First-principles data

According to r2SCAN meta-GGA, Ba2MgSi [P4/nmm] has a formation energy of -0.31 eV atom⁻¹.

At the r2SCAN+rVV10 level, potassium hexahydridoplatinate [Fm-3m] shows a formation energy of -0.48 eV atom⁻¹.

At the r2SCAN meta-GGA level, KIrSe2 [R-3m] shows a formation energy of -0.77 eV atom⁻¹.

According to r2SCAN meta-GGA, half-Heusler LiMgBi [F-43m] has a formation energy of -0.36 eV atom⁻¹.